Formula	System	Method	Remark	Result
aqueous reaction between SiF₃(N(CH₃)₂) and HF yielding CH₃(NHCH₃) plus SiF₄	undissociated molecules at 1 mol/L in pure water, no explicit solvent	PBE0-D3(BJ)/SMD//B3LYP-D4	checked against only a few measurements; the continuum hydrates HF too weakly	free energy of reaction ΔG_r (T = 25 °C) -57.3 kJ mol⁻¹
the aqueous reaction H3PO4 + Zn(OH)(SH)(H2O)2 → Zn(OH)(OP(O)(OH)2)(H2O)2 + H2S	undissociated molecules at 1 mol/L in pure water, no explicit solvent	ωB97M-V/SMD//B3LYP-D4	checked against only a few measurements	free energy of reaction ΔG_r (T = 25 °C) -22.7 kJ mol⁻¹; electronic reaction energy ΔE -35.9 kJ mol⁻¹
reaction CH₃C(O)OOH + Si(OH)₃(SiH₂F) → CH₃COOH + Si(OH)₃(OSiH₂F) in aqueous solution	undissociated molecules at 1 mol/L in pure water, no explicit solvent	PBE0-D3(BJ)/SMD//B3LYP-D4	checked against only a few measurements	free energy of reaction ΔG_r (T = 25 °C) -557.6 kJ mol⁻¹
the aqueous reaction HCl + Cd(OH)(TeH)(H2O)2 → CdCl(OH)(H2O)2 + TeH2	undissociated molecules at 1 mol/L in pure water, no explicit solvent	DLPNO-CCSD(T)/CBS//B3LYP-D4 plus ωB97M-V/SMD solvation	checked against only a few measurements	free energy of reaction ΔG_r (T = 25 °C) -12.7 kJ mol⁻¹